First-principles data

a-In–Ga–Zn–O with cation ratio In:Ga:Zn = 2:1:3, O atom (neighbours In at 2.07 Å (which has 5 O), In at 2.12 Å (4 O), In at 2.16 Å (5 O); 2.63 Å from the defect) at interstitial H (charge -1; as H on metal; nearest metals Ga at 1.6 Å, In at 2.1 Å, In at 2.9 Å, Zn at 3.4 Å and Ga at 3.7 Å) / r2SCAN ΔSCF (remark: not checked against measurements; a learned potential made the glass; usually not the lowest form at this charge; includes a lasting rearrangement of the glass; without the cell's charged background, about 0.2 eV higher per unit of positive charge) / ΔE$_B$(O 1s) with respect to the pristine-film O average: -0.89 eV
hydroxyl-covered wurtzite-type ZnO(0001) bearing 5.6 bridge-bonded OH groups per square nanometer, O atom (in C2H7O3Sn; bonded to C and Sn, and to Zn of the surface) of the adsorbed product of the step O-Sn(OMe)3* + H2O → O-Sn(OH)(OMe)2* + MeOH (earlier: Sn(OMe)4 monomer binds at O-H and loses OMe as MeOH), coverage 0.92 per nm² / HSE06 ΔSCF on r2SCAN+rVV10 geometries (remark: not checked against measurements; the slab has an unscreened polarization field; the product may have lower forms) / core-level O 1s binding-energy shift (relative to O bonded to C and Sn in gaseous Sn(OMe)4): -2.52 eV
m-HfO$_2$(001) on a-SiO$_2$, O atom (bonded to 2 Si at 1.60 to 1.61 Å with an angle of 145°; 7.5 Å from the defect's centre; 4.9 Å into the amorphous SiO2 from the other interface) at interstitial H (charge +1; 1.3 Å into the amorphous SiO2 from the interface) in a stack / r2SCAN ΔSCF on HSE06 geometries (remark: atoms' shifts narrowly missed their lab check; one small model of the interface) / O 1s core-level shift (CLS) referenced to the same atom in the defect-free cell: 0.16 eV
amorphous In-Zn oxide (In:Zn = 1:2), O atom (of those within 4 Å) whose 1s level changes most at an O vacancy (charge 0) / LAK ΔSCF on r2SCAN geometries (remark: not checked against measurements; a learned potential made the glass; some sites may ionize in a larger cell; some sites aren't minima in HSE06; some sites include a lasting rearrangement of the glass) / ΔBE(O 1s) vs. the defect-free film's O mean, avg. of the 9 sites bonded to 1 In + 3 Zn: -0.06 eV
monoclinic HfO2 (P21/c), Al on Hf's site next to interstitial Cu, charge +2, atom: O with 1 Cu at 1.81 Å, 1 Al at 2.19 Å and 2 Hf at 2.26 to 2.28 Å, 1.8 Å from the defect / r2SCAN ΔSCF (remark: such values missed their lab check; less sure, as charge may have moved towards the hole) / ΔE$_B$(O 1s) relative to the same site in the perfect lattice: 0.97 eV / O 1s core-level shift with respect to the site-averaged pristine bulk value: 0.73 eV / final-state contribution to the O 1s core-level shift relative to the same site in the perfect crystal: -0.70 eV
a-In-Zn-O (cation ratio In:Zn = 2:1), O atom (of a hydroxyl; neighbours In at 2.22 Å (which has 5 O), In at 2.30 Å (5 O), In at 2.44 Å (6 O); H at 0.975 Å; 0.98 Å from the defect) at two interstitial H from a split H2 (charge 0; as one H on metal and a hydroxyl; the metals nearest to either H are Zn at 1.7 Å, In at 2.1 Å, In at 2.6 Å, In at 2.8 Å and In at 2.9 Å) / HSE06 ΔSCF on r2SCAN geometries (remark: a learned potential made the glass) / ΔE$_B$(O 1s) with respect to the pristine-film O average: 1.64 eV
a-In-Zn-O (cation ratio In:Zn = 1:3), O atom (neighbours Zn at 1.81 Å (which has 3 O), Zn at 1.88 Å (4 O), Zn at 2.06 Å (4 O), Zn at 2.07 Å (4 O); 2.76 Å from the defect) at an O vacancy (charge +2; the missing O was bonded to 1 In and 3 Zn; nearest metals Zn at 2.4 Å, In at 2.4 Å, Zn at 2.5 Å, Zn at 2.7 Å and Zn at 2.9 Å) / r2SCAN ΔSCF (remark: not checked against measurements; a learned potential made the glass; without the cell's charged background, about 0.2 eV higher per unit of positive charge) / ΔE$_B$(O 1s) with respect to the pristine-film O average: 0.71 eV
α-cristobalite SiO2(101) with 4.9 single silanols per nm², O atom (in C2H6O2Sb; bonded to C and Sb; accepting an H bond from O) of the adsorbed product of the step O-Sb(OEt)2* + H2O → O-Sb(OH)(OEt)* + EtOH (earlier: Sb(OEt)3 binds at O-H and loses OEt as EtOH), coverage 0.61 per nm² / PBEsol ΔSCF on r2SCAN+rVV10 geometries (remark: not checked against measurements; the product may have lower forms; less sure, as electrons probably drifted into a level that the hole pulls down) / core-level O 1s binding-energy shift (relative to O bonded to C and Sb in gaseous Sb(OEt)3): 0.68 eV
NH$_2$/H-terminated Si(100)-(2×1) (one of each per dimer, all NH$_2$ on the same side of the dimer row), O atom (in C5H2F6O2; bonded to H and C; accepting an H bond from N, donating an H bond to O) of reacted hexafluoroacetylacetone (enol) (inserted into a surface Si-Si bond), coverage 0.85 per nm² / r2SCAN ΔSCF on r2SCAN+rVV10 geometries (remark: not checked against measurements; other products may be lower) / O 1s core-level shift (CLS) vs. O bonded to H and C in gas-phase Hhfac: -2.52 eV / initial-state part of the O 1s shift (relative to O bonded to H and C in gaseous Hhfac): -1.20 eV / final-state (screening) part of the O 1s shift (relative to O bonded to H and C in gaseous Hhfac): -1.32 eV
a-In-Zn-O (cation ratio In:Zn = 5:1), O atom (of a hydroxyl; neighbours In at 2.26 Å (which has 5 O), In at 2.26 Å (6 O), In at 2.30 Å (5 O); H at 1.020 Å; 1.02 Å from the defect) at interstitial H (charge +1; as a hydroxyl; nearest metals In at 2.6 Å, In at 2.6 Å, In at 2.6 Å, In at 2.8 Å and Zn at 2.8 Å) / r2SCAN ΔSCF (remark: a learned potential made the glass; includes a lasting rearrangement of the glass; without the cell's charged background, about 0.2 eV higher per unit of positive charge) / ΔE$_B$(O 1s) with respect to the pristine-film O average: 1.00 eV
Pt(111) (clean surface), O atom (in C12H9Co2O6; bonded to C; O-C 1.14 Å; one of 2 alike) of reacted dicobalt hexacarbonyl tert-butylacetylene (split into C12H9Co2O6 (on Pt) and H (on Pt)), coverage 0.94 per nm² / RPBE ΔSCF on r2SCAN+rVV10 geometries (remark: not checked against measurements; other products may be lower; a charge-transfer final state, so the main line may lie higher) / ΔE$_B$(O 1s) + Φ(adsorbate-free surface), relative to gaseous Co2(CO)6(HC≡CtBu), O bonded to C: -1.35 eV
baddeleyite (zirconium dioxide), Y–Mg complex (Y$_\text{Zr}$–Mg$_\text{Zr}$), charge -1, atom: O with 1 O at 1.49 Å, 1 Mg at 2.07 Å, 1 Zr at 2.23 Å and 1 Y at 2.86 Å, 2.1 Å from the defect / PBEsol ΔSCF on r2SCAN geometries (remark: such values missed their lab check; less sure, as charge may have moved towards the hole) / ΔE$_B$(O 1s) relative to the same site in the perfect lattice: 1.94 eV / O 1s core-level shift with respect to the site-averaged pristine bulk value: 1.72 eV
pristine CoSi$_2$(111) terminated by a complete Si–Co–Si triple layer, O atom (bonded to 2 Si and Co of the surface) of reacted RuO4 (split into O3Ru (on Co and Si) and O (on Co and Si)), coverage 0.91 per nm² / r2SCAN ΔSCF on r2SCAN+rVV10 geometries (remark: not checked against measurements; other products may be lower) / O 1s binding energy shift relative to O bonded to Ru in gas-phase RuO$_4$ (work function of the adsorbate-free surface added): -3.38 eV / O 1s BE shift, initial-state part (adsorbate-free surface WF added, reference: O bonded to Ru in gas-phase RuO$_4$): -1.21 eV / electronic relaxation part of the work-function-corrected oxygen 1s XPS shift vs. O attached to Ru in RuO$_4$ vapour (Φ of the adsorbate-free surface added): -2.17 eV
a-In–Ga–Zn–O with cation ratio In:Ga:Zn = 3:2:1, O atom (neighbours Ga at 1.84 Å (which has 4 O), In at 2.12 Å (5 O), In at 2.21 Å (6 O); 2.47 Å from the defect) at an O vacancy (charge 0; the missing O was bonded to 2 In and 2 Ga; nearest metals Ga at 1.7 Å, Ga at 1.8 Å, In at 2.0 Å, In at 2.4 Å and In at 3.5 Å) / r2SCAN ΔSCF (remark: not checked against measurements; a learned potential made the glass; includes a lasting rearrangement of the glass) / ΔE$_B$(O 1s) with respect to the pristine-film O average: 0.44 eV
amorphous Al2O3 on amorphous InGaZn4O7, O atom (bonded to 2 Al at 1.77 to 1.82 Å and 1 In at 2.32 Å; bonded to the added In; 1.8 Å into the amorphous Al2O3 from the interface) at In on Al's site (charge 0; 2.1 Å into the amorphous Al2O3 from the interface) in a stack / PBEsol ΔSCF on HSE06 geometries (remark: atoms' shifts narrowly missed their lab check; one small model of the interface) / ΔBE(O 1s) vs. the interior mean of defect-free amorphous Al$_2$O$_3$: -0.03 eV / ΔE$_{init}$(O 1s) relative to the mean binding energy inside defect-free a-Al$_2$O$_3$: 0.44 eV / final-state relaxation component of the oxygen 1s photoemission shift from the average line inside the amorphous Al$_2$O$_3$ before the defect is introduced: -0.47 eV
4H-SiC(0001) with an overlayer of Al$_2$O$_3$, O atom (bonded to 3 Al at 1.78 to 1.85 Å; 3.2 Å from the defect's centre; 2.7 Å into the amorphous Al2O3 from the interface at the Si face (0001) of 4H-SiC) at an O vacancy (charge +2; 2.9 Å into the amorphous Al2O3 from the interface at the Si face (0001) of 4H-SiC) in a stack / r2SCAN ΔSCF on HSE06 geometries (remark: atoms' shifts narrowly missed their lab check; one small model of the interface; includes a wider rearrangement of the stack; atoms move off their sites) / ΔBE(O 1s) vs. the interior mean of defect-free amorphous Al$_2$O$_3$: -0.23 eV